Ta₄Mn(110) slab (No. 87), 5.1 Å film; MACE-MPA-0 (machine-learned potential); surface energy γ: 2.48 J/m^2
BaCaZnIn(110) slab (No. 216), 13.9 Å film; HSE06 (remark: doubtful: it includes the strain energy of another functional's geometry); surface energy γ: 0.52 J/m^2
BaAs₃(010) slab (No. 14), 7.8 Å film; PBEsol; surface energy γ: 0.45 J/m^2
RhCo(110) slab (No. 141), 7.7 Å film; HSE06 (remark: doubtful: it includes the strain energy of another functional's geometry); surface energy γ: 1.96 J/m^2
SrY₄Rh₅(110) slab (No. 123), 7.2 Å film; r2SCAN; surface energy γ: 1.31 J/m^2
Ag₃PTe₄(110) slab (No. 31), 11.3 Å film; PET-OMAD-S (machine-learned potential); surface energy γ: 0.09 J/m^2
Sc₂PAs(112̄0) slab (No. 194), 9.4 Å film; AM05 (remark: doubtful: it includes the strain energy of another functional's geometry); surface energy γ: 1.47 J/m^2
TaNb6Co6 (R-3m), (10-11) surface, 8.4 Å film; PET-OMat-S (machine-learned potential); surface energy γ: 2.55 J/m^2
CoCu₄Al₅(100) slab (No. 12), 20.0 Å film; HSE06 (remark: doubtful: it includes the strain energy of another functional's geometry); surface energy γ: 1.65 J/m^2
La₂CoNiO₆(112̄0) slab (No. 148), 10.9 Å film; MACE-MPA-0 (machine-learned potential); surface energy γ: 0.84 J/m^2
LaRuZn(101̄0) slab (No. 189), 6.0 Å film; r2SCAN; surface energy γ: 1.11 J/m^2
Ta₂InSe₂S₂(100) slab (No. 44), 5.1 Å film; LDA (remark: doubtful: it includes the strain energy of another functional's geometry); surface energy γ: 1.12 J/m^2